Crystal & Symmetry & Theory & Remark & Pugh's ratio B/G & Longitudinal speed of sound [km s⁻¹] & Speed of sound (transverse waves) [km s⁻¹] & Average sound velocity [km s⁻¹] & Debye temperature T$_D$ [K] & Minimal lattice thermal conductivity (k$_{min}$) [W m⁻¹ K⁻¹] \\
\hline
Tm$_2$CoGe$_2$ & C2/m, #12 & r²SCAN & metallic, and in good metals electrons carry most of the heat & 1.56 & 4.40 & 2.59 & 2.87 & 321 & 0.75 \\